First-principles data

Task: estimate the hybrid DFT (HSE06) result for the Bi$_{\mathrm{Y}}$ defect in C-type yttrium oxide (lowest-energy configuration for each charge state) (remark: not checked against measurements).
Answer: change in defect formation energy at -1.5% volumetric strain under hydrostatic deformation, charge state 0 72 meV, change in defect formation energy at +1.5% volumetric strain under hydrostatic deformation, charge state 0 -70 meV, strain-induced change in formation energy of the defect in charge state 0, most favourable orientation, (001) biaxial strain of -2% 93 meV, strain-induced change in formation energy of the defect in charge state 0, most favourable orientation, (001) biaxial strain of +2% -100 meV, strain-induced shift in formation energy for the lowest-energy defect orientation, uniaxial stress along [110], -1% strain, q = 0 16 meV and strain-induced shift in formation energy for the lowest-energy defect orientation, uniaxial stress along [110], +1% strain, q = 0 -22 meV

Task: estimate the hybrid DFT (HSE06) result for the (Mg$_{\mathrm{B}}$ + Be$_{\mathrm{B}}$) complex in cubic boron nitride (F$\bar{4}$3m, No. 216) (lowest-energy configuration for each charge state) (remark: not checked against measurements).
Answer: ΔE$_{f}$ (q = -1, E$_{F}$ = E$_{VBM}$) at a hydrostatic volume change ΔV/V$_{0}$ = -1.5% 475 meV, ΔE$_{f}$ (q = -1, E$_{F}$ = E$_{VBM}$) at a hydrostatic volume change ΔV/V$_{0}$ = +1.5% -469 meV, E$_{f}$(ε) − E$_{f}$(0) for charge state q = -1 with E$_{F}$ at the VBM, biaxial strain ε = -2% in the (001) plane, most favorable orientation 729 meV, E$_{f}$(ε) − E$_{f}$(0) for charge state q = -1 with E$_{F}$ at the VBM, biaxial strain ε = +2% in the (001) plane, most favorable orientation -1246 meV, E$_{form}$(ε = -1%) − E$_{form}$(ε = 0), uniaxial σ ∥ [110], q = -1, E$_{F}$ = E$_{V}$, lowest-energy orientation 101 meV and E$_{form}$(ε = +1%) − E$_{form}$(ε = 0), uniaxial σ ∥ [110], q = -1, E$_{F}$ = E$_{V}$, lowest-energy orientation -328 meV

Task: estimate the hybrid DFT (HSE06) result for Ge on B's site in cubic BAs (F-43m) (in its lowest form at each charge) (remark: a charge isn't stable at this strain; not checked against measurements).
Answer: change in defect formation energy at -1.5% volumetric strain under hydrostatic deformation, charge state 0 215 meV, change in defect formation energy at +1.5% volumetric strain under hydrostatic deformation, charge state 0 -209 meV, ΔE$_{form}$ (-2% biaxial strain, (001) plane, q = 0) 382 meV, ΔE$_{form}$ (+2% biaxial strain, (001) plane, q = 0) -508 meV, change in defect formation energy at -1% strain under uniaxial stress along [110], charge state 0 93 meV and change in defect formation energy at +1% strain under uniaxial stress along [110], charge state 0 -134 meV

Q: What does hybrid DFT (HSE06) give for Hf on Al's site next to Li on Al's site in wurtzite AlN (P63mc) (in its lowest form at each charge) (remark: not checked against measurements)?
A: The ΔE$_{f}$ (q = -1, E$_{F}$ = E$_{VBM}$) at a hydrostatic volume change ΔV/V$_{0}$ = -1.5% is 190 meV, the ΔE$_{f}$ (q = -1, E$_{F}$ = E$_{VBM}$) at a hydrostatic volume change ΔV/V$_{0}$ = +1.5% is -194 meV, the formation energy at -2% (001) biaxial strain relative to the unstrained crystal, charge state -1, Fermi level at the valence band maximum is 810 meV, the formation energy at +2% (001) biaxial strain relative to the unstrained crystal, charge state -1, Fermi level at the valence band maximum is -888 meV, the E$_{form}$(ε = -1%) − E$_{form}$(ε = 0), uniaxial σ ∥ [100], q = -1, E$_{F}$ = E$_{V}$, lowest-energy orientation is 145 meV and the E$_{form}$(ε = +1%) − E$_{form}$(ε = 0), uniaxial σ ∥ [100], q = -1, E$_{F}$ = E$_{V}$, lowest-energy orientation is -172 meV.